DFT results

According to transition-state theory on r2SCAN+rVV10, tricarbonyl(2,3-dimethylbutadiene)ruthenium adsorbed on Si-H/NH-terminated β-Si3N4(0001) (6.0 and 6.0 nm⁻², respectively) (supercell area 1.50 nm², p_gas = 10 Pa) (remark: not checked against measurements) has a log10 of the fractional coverage of physisorbed or chemisorbed intact molecules in equilibrium with the gas at 250 °C, not counting reactions of -8.9.
According to transition-state theory on rev-vdW-DF2//r2SCAN+rVV10, the reaction [C4H9S]* + Ru(cymene)(chd) → [C4H9S]Ru(cymene)* + chd (Ru(cymene)(chd) = (1,3-cyclohexadiene)(p-cymene)ruthenium) at a full inhibitor layer of butanethiol (bound by BuSH → C4H9S* + ½ H2; 5.6 per nm²), less one molecule per cell, on clean TiN(100) (supercell area 1.78 nm², p_gas = 10 Pa) (remark: not checked against measurements; from a constrained structure, not a true saddle; its electronic state is in doubt; the reference layer relaxed to a lower form; with estimated vibrations) has an Arrhenius activation energy of the reaction from the adsorbed state at 250 °C of 4.51 eV, a log10 of the first-order rate constant for reaction of the adsorbed species, in s⁻¹, at 250 °C of -30.9 and a log10 of the reactive sticking probability at 250 °C of -45.0.
According to ωB97M-V//r2SCAN+rVV10, the reaction Hf(NEtMe)4 → Hf(NEtMe)3* + NEtMe* (opening one of the surface's Si-O bonds; Hf(NEtMe)4 = tetrakis(ethylmethylamido)hafnium) on a-SiO2 with 4.1 F/nm² (1.45 nm² supercell) (remark: not checked against measurements; one patch of a glass that a learned potential made; the slab has a lower form) has a reaction energy from the separated reactants to the adsorbed products, with the surface annealed of -1.84 eV.
At the transition-state theory on r2SCAN+rVV10 level, the reaction Ru(acac)3 → C15H20O6Ru* + H* (by C-H scission; Ru(acac)3 = tris(acetylacetonato)ruthenium) on clean W(110) (supercell area 1.48 nm², p_gas = 10 Pa) (remark: this method missed its lab check on sticking probabilities; a lower path may exist; assumes that the H is carried off; crowded by its periodic images; the adsorbed molecule has a nearly broken bond) shows a log₁₀ of the net reaction rate per surface site (s⁻¹) at 150 °C, side reactions ignored of -10.6, a log₁₀ of the net reaction rate per surface site (s⁻¹) at 250 °C, side reactions ignored of -5.8, a log₁₀ of the net reaction rate per surface site (s⁻¹) at 350 °C, side reactions ignored of -2.5 and a log₁₀ of the net reaction rate per surface site (s⁻¹) at 450 °C, side reactions ignored of -0.2.
According to HSE06-D3(BJ)//r2SCAN+rVV10, the reaction [C5H7O2]* + Hf(MeCp)2Me2 → Me* + [C5H7O2]Hf(MeCp)2Me* (Hf(MeCp)2Me2 = dimethylbis(methylcyclopentadienyl)hafnium) at a full inhibitor layer of acetylacetone (enol) (bound by Hacac + OH* → C5H7O2* + H2O; 3.3 per nm²) on amorphous HfO2 with 6.7 OH/nm² (1.19 nm² supercell) (remark: not checked against measurements; from a constrained structure, not a true saddle; one patch of a glass that a learned potential made) has a saddle-point energy relative to the isolated reactants of 2.25 eV and an E_a from the adsorbed state of 3.03 eV.
According to transition-state theory on r2SCAN+rVV10, the reaction Ru(tmm)(CO)3 → C7H5O3Ru* + H* (by C-H scission; Ru(tmm)(CO)3 = tricarbonyl(trimethylenemethane)ruthenium) at a full inhibitor layer of dichlorodimethylsilane (bound by SiMe2Cl2 → SiC2H5Cl2* + ½ H2; 2.5 per nm²) on clean Ru(0001) (supercell area 1.57 nm², p_gas = 10 Pa) (remark: not checked against measurements; a higher saddle may lie on the way; an unconfirmed saddle; may include the layer's own decomposition; other bonds change too; the true top may be higher; with estimated vibrations) has a log₁₀ of the net reaction rate per surface site (s⁻¹) at 150 °C, side reactions ignored of 4.2, a log₁₀ of the net reaction rate per surface site (s⁻¹) at 250 °C, side reactions ignored of 4.2 and a log₁₀ of the net reaction rate per surface site (s⁻¹) at 350 °C, side reactions ignored of 4.1.
At the transition-state theory on rev-vdW-DF2//r2SCAN+rVV10 level, the reaction Ru(EtCp)2 → C14H17Ru* + H* (by C-H scission; Ru(EtCp)2 = bis(ethylcyclopentadienyl)ruthenium) at a full inhibitor layer of (dimethylamino)trimethylsilane (bound by SiMe3(NMe2) → SiC5H14N* + ½ H2; 2.0 per nm²) on clean Cu(100) (supercell area 1.01 nm², p_gas = 10 Pa) (remark: not checked against measurements; with estimated vibrations) shows a log10 of the reverse rate constant in s⁻¹ at 250 °C of 8.6 and a log10 of the reactive sticking probability at 250 °C of -17.6.
At the transition-state theory on r2SCAN+rVV10 level, the reaction Ru(dmbd)(CO)2* + H2 → Ru(dmbd)(CO)2(H2) (which leaves the surface) on hydroxylated monoclinic ZrO2(-111), with 4.5 bridging OH per nm², carrying the product of Ru(dmbd)(CO)3 → Ru(dmbd)(CO)2* + CO (1.33 nm² cell, gas at 10 Pa) (remark: not checked against measurements) shows a log₁₀ of the net reaction rate per surface site (s⁻¹) at 150 °C, side reactions ignored of -3.2, a log₁₀ of the net reaction rate per surface site (s⁻¹) at 250 °C, side reactions ignored of -1.7, a log₁₀ of the net reaction rate per surface site (s⁻¹) at 350 °C, side reactions ignored of -0.6 and a log₁₀ of the net reaction rate per surface site (s⁻¹) at 450 °C, side reactions ignored of 0.1.
According to r2SCAN+rVV10, the reaction N-H* + HfCp(NMe2)3 → N-Hf(C5H5)(NMe2)2* + HNMe2 (HfCp(NMe2)3 = (cyclopentadienyl)tris(dimethylamido)hafnium) on Si(100)-(2×1), with one NH2 and one H on each dimer, and every NH2 on the same side of the row (1.18 nm² cell) (remark: this method missed its lab check on barriers) has an E_a from the adsorbed state of 0.53 eV and a saddle-point energy relative to the isolated reactants of -0.24 eV.
According to transition-state theory on optB88-vdW//r2SCAN+rVV10, the reaction O-H* + HfCl4 → O-HfCl3* + HCl at a full inhibitor layer of butylphosphonic acid (bound by BuPO3H2 + OH* → PC4H10O3* + H2O; 1.4 per nm²), less one molecule per cell, on amorphous WO3 with 4.1 OH per nm² (a model of tungsten's native oxide) (1.46 nm² cell, gas at 10 Pa) (remark: not checked against measurements; one patch of a glass that a learned potential made; with estimated vibrations) has a log10 of the first-order rate constant for reaction of the adsorbed species, in s⁻¹, at 250 °C of 8.6.
According to rev-vdW-DF2//r2SCAN+rVV10, H2 adsorbed on wurtzite CoO(0001) with 5.7 bridging OH per nm² (a model of cobalt's native oxide), carrying the product of O-H* + RuCpEt(CO)2 → O-RuEt(CO)2* + CpH (1.40 nm² cell) (remark: not checked against measurements; this method nearly closes the oxide's gap) has a molecular adsorption energy, E(surface + molecule) − E(surface) − E(molecule) of -0.06 eV.